Calculated properties

FrB$_{3}$H$_{8}$ in Cmcm
functional: r2SCAN+rVV10
electron effective mass: 1.20 m_e

PbGd$_{2}$Br$_{2}$ in P$\bar{3}$m1
functional: r2SCAN+rVV10
electron effective mass: 0.35 m_e

BaInAlTe4 in P4/nbm
functional: r2SCAN+rVV10
electron effective mass: 0.26 m_e

Ba3ScSb3 in P21/c
functional: r2SCAN+rVV10
electron effective mass: 1.70 m_e